{"formula": "wurtzite AlN", "sg": "P63mc", "case": "S migration by the interstitial mechanism, path: the lowest for long-range travel, charge 0", "xc": "GGA-PBEsol", "remark": "not checked against measurements", "lowest principal value of the saddle's elastic dipole less the ground state's orientation average (positive if it expands the crystal) [eV]": -4.1, "middle principal value of the saddle's elastic dipole less the ground state's orientation average (positive if it expands the crystal) [eV]": -2.0, "highest principal value of the saddle's elastic dipole less the ground state's orientation average (positive if it expands the crystal) [eV]": 9.5}
{"formula": "dangling bond on a Ga atom back-bonded to two As and one O, near the interface between Al₂O₃ and In₀.₅Ga₀.₅As(001) terminated by cations", "case": "0.5 Å into the In0.5Ga0.5As from interface 2, the lower cation-terminated (001) face of In0.5Ga0.5As against Al2O3, total charge 0, reaction: Ga-H → bare Ga + H in a nearby bond", "xc": "r²SCAN", "remark": "one path at one site in one model; the bonds that change differ from those named; the products have a lower arrangement; not checked against measurements", "reverse barrier [eV]": 0.24, "reaction energy (final less initial state) [eV]": 0.83}
{"formula": "Cu₃Al intermetallic", "sg": "Pmmn", "case": "Cu content 0.2 at.% above stoichiometry, b axis longer than a", "xc": "RPBE + transition-state theory with r²SCAN vibrations", "remark": "the same calculation in r2SCAN missed its lab check on diffusion in compounds; leaves out a mechanism that could be faster; a lower path may exist", "Arrhenius activation energy at 300 °C of the net-transport (not tracer) diffusivity of Al (along c) [eV]": 2.18, "log10 of the net-transport (not tracer) diffusivity of Al in cm²/s at 100 °C (along c)": -28.3, "log10 of the net-transport (not tracer) diffusivity of Al in cm²/s at 300 °C (along c)": -18.7, "log10 of the net-transport (not tracer) diffusivity of Al in cm²/s at 400 °C (along c)": -15.9}
{"formula": "SiO₂(101) (α-cristobalite, 4.9 single silanols/nm²)", "case": "band of the bend of OH bonded to Mo and Si (one mode per cell) at the reacting site after the step Mo(CO)6 → Mo(CO)5* + CO, cell area 1.6 nm²", "xc": "rev-vdW-DF2", "remark": "such values missed their lab check in r2SCAN+rVV10; the product may have lower forms", "harmonic wavenumber [cm-1]": 1129}
{"formula": "graphite(0001)", "case": "one impact of a neutral 5 eV Ar atom, incident at 45° from the normal, on a line that passes 1.26 Å from C at the top and 0.43 Å from C at the top, slab at 0 K, at the moment of the greatest force on the projectile", "xc": "r²SCAN+rVV10 on r²SCAN geometries", "remark": "not checked against measurements; one trajectory, not a mean", "potential energy (relative to the slab at rest and the projectile far away) [eV]": 1.58}
{"formula": "Al₃Sc intermetallic", "sg": "Pm-3m", "case": "1/2[1-10](111) slip, slip between atomic layers 2.34 Å apart, 2% in-plane biaxial tension", "xc": "RPBE on r²SCAN geometries", "remark": "not checked against measurements", "unstable stacking fault energy (relaxed only along the normal) [mJ/m²]": 848, "fault energy after the whole slip (relaxed only along the normal) [mJ/m²]": 496}
{"formula": "NiAl intermetallic", "sg": "Pm-3m", "case": "O bound to the Al vacancy", "xc": "PBEsol on rescaled r²SCAN geometries", "remark": "not checked against measurements; the lone vacancy reconstructs, with one Ni atom moved from its own site to a site of Al", "log10 of the vacancies per host atom needed to trap half of the O (100 °C)": -20.1, "log10 of the vacancies per host atom needed to trap half of the O (400 °C)": -10.9, "log10 of the vacancies per host atom needed to trap half of the O (800 °C)": -6.6}
{"formula": "bare (10-10) face of hexagonal wurtzite ZnO", "case": "reaction Zn* + WF6(g) → [1 W in Zn's place, with 4 F adsorbed]* + ZnF2(g) at a top Zn atom (originally bonded to 3 O), 1.34 nm² surface cell", "xc": "HSE06-D3(BJ)//r²SCAN+rVV10", "remark": "not checked against measurements", "reaction energy of the conversion [eV]": -0.78}